## Mo(110), with half a layer of O in threefold hollows (2×1), Mo atom (bonded to 5 Cl) of intact adsorbed MoCl5, coverage 0.89 per nm²
r²SCAN ΔSCF on r²SCAN+rVV10 geometries results
remark: its lab check passed, but had no case like this; partly dissociated, with a bond stretched by over 18%; at best metastable, as a reacted form is lower; about the mean of a spin-split line; less sure for a transition metal in a compound
Fermi-referenced Mo 3d5/2 XPS binding energy calibrated to a single measured peak: 228.98 eV
XPS chemical shift of Mo 3d5/2 from the substrate component: 1.08 eV
initial-state term of ΔEB(Mo 3d5/2) relative to the substrate line: 1.44 eV
final-state component of the Mo 3d5/2 CLS (referenced to the substrate line): -0.36 eV

## amorphous SiO₂ capacitor with Mo(110) electrodes and 1.8 excess O atoms per nm², Mo atom (bonded to 1 O at 1.95 Å and 10 Mo at 2.62 to 3.25 Å; in the electrode's outer plane) in a stack
r²SCAN ΔSCF results
remark: atoms' shifts narrowly missed their lab check; one small model of the interface; the stack has a lower, rebuilt form
XPS binding energy of Mo 3d5/2 with respect to the Fermi level, calibrated to a single experimental line: 228.28 eV
ΔEB(Mo 3d) relative to the mean line inside the electrode: 0.21 eV

## hydroxylated m-HfO₂(001) at a bridging OH coverage of 7.6 nm⁻², Mo atom (in ClMoO2; bonded to 2 O and Cl, and to 3 O of the surface) of the adsorbed product of the step O-H* + MoO2Cl2 → O-MoO2Cl* + HCl, adsorbed at an areal density of 0.95/nm²
PBEsol ΔSCF on r²SCAN+rVV10 geometries results
remark: its lab check passed, but had no case like this; its calibration, in a metal, may not carry over; the product may have lower forms; less sure, as electrons probably drifted into a level that the hole pulls down; functionals disagree widely; less sure for a transition metal in a compound
Mo 3d5/2 core-electron binding energy (CEBE) from the adsorbate-free substrate's vacuum level on a scale anchored to one measured line: 237.02 eV

## pristine NiSi(010) in the Pnma setting with b as the smallest lattice parameter, Mo atom (bonded to 6 C, and to Ni of the surface) of intact adsorbed Mo(CO)6, adsorbed at an areal density of 0.89/nm²
r²SCAN ΔSCF on r²SCAN+rVV10 geometries results
remark: its lab check passed, but had no case like this; the thin slab distorts; the surface is metastable, as it has a lower form; its calibration, in a metal, may not carry over; at best metastable, as a reacted form is lower; a bond of the surface opens; less sure for a transition metal in a compound
Fermi-referenced Mo 3d5/2 XPS binding energy calibrated to a single measured peak: 228.10 eV